| crystal | space group | case | functional | remark | result |
|---|---|---|---|---|---|
| monoclinic hafnium(IV) oxide | - | Hg atom occupying a Hf lattice site, net spin 1 μB at charge -3 and 0 μB at charge -4, in a metastable form at charge -4 | HSE06 | one charge is never the lowest (negative U) | transition level (4-/3-) above Ev 5.00 eV; transition level (4-/3-) below Ec 0.72 eV |
| fragmentation of the cyclic adsorbate CH(SiI2)CHCHCHCH into Cp and SiI2 adspecies on the nickel-terminated (100) facet of delta-Ni2Si in the b < a < c setting | - | - | harmonic transition-state theory on optB88-vdW//rev-vdW-DF2 | the same calculation in rev-vdW-DF2 missed its lab check on barriers; a bond is so stretched that an adsorbate may be little more than its pieces | log10 kb (s⁻¹ per site, unit coverages) at 300 °C 2.5 |
| InGaZnO4 with an amorphous structure | - | O atom (bonded to 2 In, 1 Ga and 1 Zn; 3.74 Å from the defect) at interstitial H (charge +1; as a hydroxyl; nearest metals In at 2.5 Å, In at 2.7 Å, In at 2.7 Å, Ga at 2.7 Å and Ga at 2.8 Å) | LAK on r2SCAN geometries | such values missed their lab check; a learned potential made the glass | ¹⁷O C_Q 1.77 MHz |
| half-monolayer (2×1) phase of O in triply coordinated sites on Mo(110) | - | C atom (in C2H5Zn; bonded to 2 H, C and Zn) of reacted ZnEt2 (split into C2H5Zn (on Mo) and C2H5 (on Mo)), coverage 0.89 per nm² | r2SCAN ΔSCF on r2SCAN+rVV10 geometries | its lab check passed, but had no case like this; other products may be lower | C 1s core-electron binding energy (CEBE) from EF on a scale anchored to one measured line 283.11 eV |
| amorphous SiO2 film surface with an areal OH density of 4.1/nm² | - | reaction O-H* + HfCpCl3 → O-Hf(C5H5)Cl2* + HCl (HfCpCl3 = trichloro(cyclopentadienyl)hafnium) at a full inhibitor layer of acetic acid (bound by AcOH + OH* → C2H3O2* + H2O; 3.4 per nm²), less one molecule per cell,, 1.45 nm² cell, gas at 10 Pa | transition-state theory on r2SCAN+rVV10 | not checked against measurements; one patch of a glass that a learned potential made; the slab has a lower form; with estimated vibrations | Arrhenius activation energy of the reaction from the adsorbed state at 250 °C 0.67 eV; log10(A / s⁻¹) for the reaction from the adsorbed state at 250 °C 13.1; log10 of the rate constant from the adsorbed state in s⁻¹ at 250 °C 6.6; log10(k_rev/s⁻¹) at 250 °C 10.6; −kB d ln k_des/d(1/T) of the gaseous product at 250 °C 0.27 eV; log10 of the pre-exponential factor for product desorption in s⁻¹ at 250 °C 14.5 |
| outward migration of oxygen at the Al/Ni-terminated (110) surface of NiAl | - | the most weakly bound atom of an adsorbed layer of 10.0 O atoms/nm² (7 per cell), with the others left on the surface, from its most stable site 2.15 to 4.3 Å deep to that up to 2.15 Å deep | RPBE + harmonic transition-state theory on rescaled rev-vdW-DF2 geometries and vibrations | not checked against measurements | base-10 logarithm of the rate constant in s⁻¹ at 200 °C 7.4; base-10 logarithm of the rate constant in s⁻¹ at 300 °C 8.4; base-10 logarithm of the rate constant in s⁻¹ at 400 °C 9.1 |
| InAs (indium monoarsenide) | F-43m, no. 216 | B on In's site at the intrinsic stacking fault on (111), charge 0 | r2SCAN (VASP) | not checked against measurements | E_seg at the site nearest the fault plane, negative for binding 0.036 eV; segregation energy at the lowest-energy site near the fault (negative = bound) -0.015 eV |
| gas-phase reaction [Cd(OEt)2]2 → 2 Cd(OEt)2 | - | - | ωB97M(2)//PBE0-D3(BJ) | not checked against measurements | dissociation enthalpy (T = 298 K) 159.6 kJ mol⁻¹ |
| Rb2Au3Tl | Pmma, no. 51 | r2SCAN structure, axes a < b < c | r2SCAN + SOC | - | average Fermi velocity 5.38 ×10⁵ m/s |
| gas-phase dissociative electron attachment e⁻ + Si(O)HMe → Si(O)H + CH3⁻ | - | - | CCSD(T)//ωB97X-D3(BJ) | not checked against measurements | thermochemical threshold at 0 K 3.52 eV |
| bare Cu(111) vs. methylated amorphous SiO2 standing in for SiOCH, σ(Si-CH3) = 2.8 nm⁻², σ(OH) = 1.4 nm⁻² | - | initial uptake of bis(cyclopentadienyl)ruthenium after the inhibitor aniline (100 Pa; a full layer wherever it stays), precursor at 10 Pa | transition-state theory on r2SCAN+rVV10 (no better than guessing on published processes) | this method missed its lab check on sticking probabilities; first steps on ideal surfaces, not a film's selectivity; one patch of a glass that a learned potential made; the slab may have a lower form; this approach missed its lab check on selectivity; uptake on Cu(111) is rough; uptake on SiOCH is rough | log10(R_Cu(111)/R_SiOCH) for uptake at 150 °C -15.3; log10(R_Cu(111)/R_SiOCH) for uptake at 250 °C -13.2; log10(R_Cu(111)/R_SiOCH) for uptake at 350 °C 11.1 |
| otherwise H-covered Si(001)-2×1 | - | gain peak (mostly the Ge-H stretch of GeH bonded to Ge and two Si) in the infrared difference spectrum (after less before, reacting groups only, field normal to the surface, 20 cm-1 line width) of the step H2O(g) → OH* + H* (at the two atoms of one dimer (bare Ge and bare Ge)), 2.4 nm² cell | r2SCAN+rVV10 | not checked against measurements; this method's intensities are noisy on Si and Ge, and weak ones by twofold or more; the product may have lower forms | per-cell gain in infrared absorption intensity, given as that of one equally tall line 26 km/mol |
| shorted Hf0.5Zr0.5O2-based FeCAP (Pca21 phase, (001) orientation) with CoSi2(001) electrodes terminated by silicon | - | 12 cation planes thick, ordered alloy, fluorite-type CoSi2 strained to fit the film, abrupt single-domain model, polarization counted from cubic fluorite | RPBE on r2SCAN+rVV10 geometries | the same calculation in HSE06 missed its lab check; the electrode is strained by up to 5.1% | EC − EF at the interface that the polarisation points away from 1.37 eV; Schottky barrier for electrons ΦBn (P toward the contact) 1.35 eV; hole barrier height for polarization directed away from the interface 2.76 eV; EF − EV at the interface that the polarisation points towards 2.78 eV |
| amorphous Si3N4 with 4.3 NH2 and 4.3 NH per nm² | - | reaction EtSH → SEt* + H* (by S-H scission, opening one of the surface's Si-N bonds; EtSH = ethanethiol), 1.16 nm² cell | r2SCAN+rVV10 | this method missed its lab check on barriers; its edge-sharing tetrahedra may be unusually reactive; one patch of a glass that a learned potential made; the slab has a lower form | ETS − EIS, with the adsorbed state as initial state (IS) 0.73 eV; apparent activation energy relative to the separated reactants 0.07 eV |
| CH3N(CH3)CHCHN(CH3)CH3* + O* → CH3N(CH3)CHCN(CH3)CH3* + OH* on Co(0001) | - | - | harmonic transition-state theory on RPBE//rev-vdW-DF2 | - | log10 of the forward rate constant in site⁻¹ s⁻¹ at 200 °C and unit coverages 3.9; log10 of the forward rate constant in site⁻¹ s⁻¹ at 300 °C and unit coverages 5.5; log10 of the forward rate constant in site⁻¹ s⁻¹ at 400 °C and unit coverages 6.7; log10 kb (s⁻¹ per site, unit coverages) at 300 °C 4.7 |
| isolated neutral S–S diatomic system | - | lowest electronic state found, relative to the separate atoms | scalar-relativistic Hartree-Fock | not checked against measurements | pair potential V(r) at r = 1 Å 72.93 eV; pair potential V(r) at r = 1.1 Å 45.44 eV; pair potential V(r) at r = 1.2 Å 26.82 eV; pair potential V(r) at r = 1.3 Å 14.73 eV; pair potential V(r) at r = 1.4 Å 7.129 eV; pair potential V(r) at r = 1.5 Å 2.499 eV |
| formation of Ta(NH2)(HF)F4* from Ta(NH3)F5* on the N-terminated (10-11) facet of ε-phase TaN | - | - | optB88-vdW//rev-vdW-DF2 | the same calculation in rev-vdW-DF2 missed its lab check; the barrier may be far too high, as the path may not begin at the reactant's lowest pose; only an estimate, as no saddle converged | reaction barrier measured from the adsorbed reactant 2.56 eV |
| an adlayer of atomic Pt on Pt(111) | - | 1.29 nm² cell | rev-vdW-DF2 | lies above a mixture of thinner and denser layers in rev-vdW-DF2 | Φ at 9.3 adsorbates per nm² 5.71 eV; average net Bader charge on each adsorbate at 9.3 nm^-2 -0.04 e; Φ at 11.7 adsorbates per nm² 5.78 eV; average net Bader charge on each adsorbate at 11.7 nm^-2 -0.04 e |
| an isolated pair of neutral Cd and Tl atoms | - | lowest electronic state found, relative to the separate atoms | scalar-relativistic r2SCAN | not checked against measurements | pair potential V(r) at r = 0.4 Å 8535.0 eV; pair potential V(r) at r = 0.45 Å 5963.7 eV; pair potential V(r) at r = 0.5 Å 4311.9 eV; pair potential V(r) at r = 0.6 Å 2418.9 eV; pair potential V(r) at r = 0.7 Å 1401.9 eV; pair potential V(r) at r = 0.8 Å 834.8 eV |
| T-phase (P4mm) PbTiO3 (001) layer between two grounded Pt (001) contacts | - | 25 cation planes thick, ending in PbO, fcc Pt strained to fit the film, abrupt single-domain model, planes counted from the interface that the polarization points away from | r2SCAN+rVV10 | not checked against measurements | DOS at the Fermi level in cation layer 7 8e-06 per eV per cation; DOS at the Fermi level in cation layer 8 2.2e-06 per eV per cation; DOS at the Fermi level in cation layer 9 5.8e-07 per eV per cation; DOS at the Fermi level in cation layer 10 1.3e-07 per eV per cation; DOS at the Fermi level in cation layer 11 5.1e-08 per eV per cation; DOS at the Fermi level in cation layer 12 1.1e-08 per eV per cation |
| zincblende Ge0.5Si0.5 | - | Hf atom occupying a Si lattice site, ordered model, neutral, 1e20 defects/cm³ | PBEsol (partly with r2SCAN force constants) + T-matrix and Boltzmann transport | the same calculation in r2SCAN missed its lab check; from a small supercell, whose images affect the defect strongly; the real, disordered material conducts heat much less well | mean phonon relaxation rate due to defect scattering at 0.5 THz 0.19 ns⁻¹; mean phonon relaxation rate due to defect scattering at 1 THz 6.6 ns⁻¹; mean phonon relaxation rate due to defect scattering at 1.5 THz 360 ns⁻¹; mean phonon relaxation rate due to defect scattering at 2 THz 190 ns⁻¹; mean phonon relaxation rate due to defect scattering at 3 THz 110 ns⁻¹; mean phonon relaxation rate due to defect scattering at 4 THz 84 ns⁻¹ |
| vacant O site near the interface of (001)-oriented monoclinic HfO2 on amorphous SiO2 | - | 6.0 Å into the amorphous SiO2 from interface 1, total charge 0, reaction: Si-Si + H2O → Si-OH + H-Si | r2SCAN + harmonic transition-state theory | one path at one site in one model; may include a change elsewhere in the stack; only H's modes are counted; no tunnelling; not checked against measurements | forward H/D kinetic isotope effect at 125 °C 4.2; forward H/D kinetic isotope effect at 400 °C 2.5; kH/kD for the reverse reaction at 125 °C 2.2; kH/kD for the reverse reaction at 400 °C 1.7 |
| CuAl2 (copper dialuminide) | I4/mcm, no. 140 | free-standing 0.99 nm thick (110) film, 9 atomic layers, both faces Al-terminated and cut 1.35 Å above the next Al layer, with 4.9 O atoms/nm² adsorbed in an ordered layer on the top face, 300 K, current along [001] | RPBE on rescaled r2SCAN geometries | not checked against measurements | ballistic-limit G/W (chemical potential shift Δμ = -0.2 eV) 7.21 G₀/nm; ballistic-limit G/W (chemical potential shift Δμ = -0.1 eV) 7.28 G₀/nm; ballistic-limit G/W (chemical potential shift Δμ = +0.1 eV) 7.04 G₀/nm; ballistic-limit G/W (chemical potential shift Δμ = +0.2 eV) 6.12 G₀/nm |
| amorphous phase of In-Ga-Zn-O with 3:1:1 cation stoichiometry | - | O atom (neighbours In at 2.12 Å (which has 4 O), In at 2.21 Å (6 O), In at 2.26 Å (5 O), In at 2.27 Å (6 O); 2.7 Å from the defect) at an O vacancy holding one H (charge 0; as H on metal; the missing O was bonded to 3 In; nearest metals In at 2.0 Å, In at 2.1 Å, In at 2.1 Å, Ga at 3.5 Å and In at 3.8 Å) | HSE06 on r2SCAN geometries | a learned potential made the glass; it may ionize in a larger cell; this form is never the stable one in HSE06 | local s spin magnetization inside the PAW sphere 0.007 electrons; l = 1 projected spin population in the atom's PAW augmentation sphere 0.050 electrons |
| amorphous phase of In-Ga-Zn-O with 2:1:1 cation stoichiometry | - | O atom (bonded to 2 In and 1 Ga; 3.39 Å from the defect) at interstitial H (charge -1; as a hydroxyl; nearest metals Ga at 2.4 Å, Zn at 2.6 Å, Ga at 2.6 Å, Ga at 2.6 Å and In at 2.9 Å) | HSE06 on r2SCAN geometries | such values missed their lab check; a learned potential made the glass; the structure isn't a minimum in HSE06; metals trap two of the electrons, and in HSE06 such forms are almost never as stable as charge +1; includes a lasting rearrangement of the glass | ¹⁷O C_Q 4.74 MHz |
| Si(CH3)2(OCH(CH2N(CH3)2)(CH3)) adsorbed on Cu(111) | - | - | rev-vdW-DF2 | this method missed its lab check | formation energy referenced to gas-phase CH4, NH3, H2O, SiH4 and H2 3.06 eV |
| tungsten (110) surface, bare before adsorption, with 21.2 × 10¹⁴ F atoms/cm² adsorbed | - | 0.85 nm² cell | r2SCAN+rVV10 | a rebuilt layer, which a real surface needn't reach | number of broken back bonds per cell 6 |
| gaseous RuO3 | - | name: ruthenium trioxide | PBE0-D3(BJ)//ωB97X-D3(BJ) | - | vertical IE 11.04 eV |
| an intermediate of the gas-phase ligand exchange Rh(CH2CHCH2)3 + BH3 → RhH(CH2CHCH2)2 + BH2CH2CHCH2 | - | singlet, with both the old and the new bonds | ωB97X-D3(BJ) | - | S − S(separated reactants) at 298 K and 1 bar -158.3 J/(mol K); Rh–B distance for the extra bond between the two reactants 2.70 angstrom; Mayer bond order (MBO) of the additional Rh–B bond linking the reactants 0.14; overall charge on the first reactant's atoms by Hirshfeld (stockholder) partitioning 0.33 e |
| protolytic elimination of CH3CHCH2 from Ni(CH2CHCH2)2 + N2H4 to form Ni(CH2CHCH2)(NH2NH) in the gas phase | - | - | ωB97M-V//ωB97X-D3(BJ) | this method missed its lab check on transition metals' reaction enthalpies | enthalpy of reaction at 298 K 11.5 kJ mol⁻¹; reaction free energy ΔG at 100 °C and 1 bar 3.2 kJ mol⁻¹; reaction free energy ΔG at 200 °C and 1 bar 0.9 kJ mol⁻¹; reaction free energy ΔG at 300 °C and 1 bar -1.3 kJ mol⁻¹; reaction free energy ΔG at 400 °C and 1 bar -3.6 kJ mol⁻¹ |
| gas-phase reaction AlH2(CH3CH(CH3)O) → AlH(CH3CH(CH3)O) + H | - | - | PBE0-D3(BJ) | not checked against measurements | reaction enthalpy at 298 K 332.5 kJ mol⁻¹; reaction entropy at 298 K and 1 bar 117 J/(mol K) |
| V_O near the interface of HfO2/SiO2 on Si0.5Ge0.5(001) pseudomorphically strained to Si | - | 0.1 Å into the amorphous SiO2 from interface 1, the upper (001) face of Si0.5Ge0.5 against SiO2, at a site bonded to 2 Si | HSE06 | one site in one model | spin-only total magnetic moment of the supercell, charge state -2 0.00 μB; R_min(Si-Si) across the vacancy (charge -2) 5.69 angstrom |